Computed values

monoclinic HfO2, W-Mg pair (W_{Hf}–Mg_{Hf}), charge +1, spin 1/2, about C1 symmetry, nucleus: W with 7 O at 1.80 to 2.24 Å, part of the defect, 3.7 Å from the atom with the most spin by HSE06 (remark: this charge is never the stable one) => site spin magnetisation (Voronoi-cell integration) -0.001 electrons, integrated d spin density inside the atomic PAW sphere -0.001 electrons
the reaction CH3C(CH3)NCHCHN* → CH3C(CH2)NCHCHN* + H* on NiAl(100) by non-spin-polarized r2SCAN+rVV10//rev-vdW-DF2 in VASP (remark: the same calculation in rev-vdW-DF2 missed its lab check; these minima needn't be the lowest) => forward reaction barrier relative to the local minimum directly before the TS 0.665 eV, reverse barrier height measured from the first local minimum past the saddle point 0.505 eV
amorphous Ga-Zn-O with Ga:Zn = 1:5, Zn atom (bonded to 4 O at 1.89 to 2.11 Å) (the highest in coupling of 3 such), defect-free, quenched sample 3 by LAK on r2SCAN geometries (remark: such values missed their lab check; a learned potential made the glass) => ⁶⁷Zn NMR quadrupolar coupling parameter C_Q 26.0 MHz
the first transition state in the aqueous cleavage of the Al-Sb bond of Al(OH)2(H2O)-SbH2 (a cluster model of AlSb) by HF, 3 further explicit waters, etchant at 1 mol/L, a path on which the metal first binds the new group; at this point: Al-F forms and H transfer by B3LYP-D4/C-PCM => imaginary frequency (absolute value) 68 cm⁻¹
α-quartz SiO2 (P3221), Mg-As pair (Mg_{Si}–As_{Si}), in its lowest form at each charge by HSEsol (remark: the supercell may bias an open shell's anisotropy; not checked against measurements) => dE_f/dε for biaxial strain in the (001) plane, tension positive, q = 0 -108 meV/%, strain derivative of the defect formation energy for uniaxial stress along [100] (tensile strain positive), charge state 0, minimum over defect orientations -92 meV/%, strain derivative of the defect formation energy for uniaxial stress along [100] (tensile strain positive), charge state 0, maximum over defect orientations 17 meV/%
interstitial oxygen near the interface between amorphous HfO2 and the underlying amorphous In2O3, 3.0 Å into the amorphous HfO2 from interface 2, bonded to 3 Hf + 1 O at charge 0, bonded to 3 Hf at charge -2 by HSE06 (remark: one site in one model) => net spin moment, q = -2 0.00 μ_B, nearest-neighbor distance of the O atom, to Hf, charge state -2 2.068 Å, IAO atomic charge of O for the defect in charge state -2 -0.78 e
Si(100)-(2×1) slab with one H per dimer atom, after 5.1 HF molecules per nm² are adsorbed, 1.18 nm² cell by r2SCAN+rVV10 (remark: a rebuilt layer, which a real surface needn't reach; from a provisional projection) => pre-modification mean ICOHP of intact back bonds to Si for lifted surface Si coordinated by 3 added F -5.06 eV, ⟨ICOHP⟩ of intact backbonds to Si after modification (lifted surface Si bound to 3 added F) -6.19 eV
RhH(CO)3 + CH3CH2I → RhH(C2H5)I(CO)3 (gas phase, oxidative addition) by ωB97M-V//ωB97X-D3(BJ) (remark: this method missed its lab check on activation energies; backside and radical paths weren't searched) => enthalpy of the singlet transition state relative to the separated reactants at 298 K 117.9 kJ mol⁻¹